When the (100) AuBa$_{2}$ surface (I4/mcm) (11.8-Å-thick slab) is calculated with PET-MAD-S 1.6 (machine-learned potential), the surface energy per unit area is 0.4 J/m^2.
We ran HSE06 on pyrite-type GeN$_{2}$ and found that its calculated largest spacing between adjacent energy levels near the Fermi level is 3.897 eV and its calculated energy gap between occupied and unoccupied states is 3.897 eV.